Compound, Symmetry, System, Method, Remark, Energy of the pair relative to the two isolated defects [eV]
As14In2Te19, "P1, #1", far pair, rVV10, doubtful, -0.160
Al16P10SiAs5, Cc, far pair, r²SCAN, -, -0.074
Ta3Re3S11Cl, P1, middle pair, rVV10, doubtful: the reference from which the result counts may be unsound, 0.637
Rh25Zr2, "I4/mmm, #139", middle pair, HSE06, doubtful: it includes the strain energy of another functional's geometry, 0.078